Calculated properties

compound  space group  method  computed least direct gap [eV]
YHf2O5F  Pc, monoclinic  hybrid DFT (HSE06)  5.78
Li2Cr3OsO8  R-3m, rhombohedral  DFT (r2SCAN)  1.00
KCdInP2  I-4m2, tetragonal  hybrid DFT (HSE06)  0.98
Hg3S2F2  I213  hybrid DFT (HSE06)  3.39